Within r2SCAN, Mg2Pt3Ga5 (Cmc21) is found to have a DOS at EF with SOC of 0.42 per eV per atom.

Within r2SCAN, Ag2MnGaS4 (#82) is found to have a shear modulus of 13.8 GPa, a modulus of elasticity in tension of 38.7 GPa, a Poisson ratio of 0.40, a mass per unit volume of 4.50 g cm⁻³, an inverse volume compressibility of 65.4 GPa and a universal elastic anisotropy (AU) of 1.3.

Within r²SCAN+rVV10, Rb3Y3PuSe8 (R-3m) is found to have an average Bader volume per Rb atom of 28.8 Å^3, an average Bader volume per Y atom of 15.3 Å^3, an average Bader volume per Pu atom of 20.1 Å^3 and an average Bader volume per Se atom of 39.0 Å^3.

Mg3HfTi2N6 (#12) was studied in r2SCAN, where its energy above the convex hull equals 21 meV per atom, its cohesion energy equals 5.71 eV/atom, its mass per unit volume equals 5.81 g cm⁻³ and its E_form (SOC) equals -1.582 eV/atom.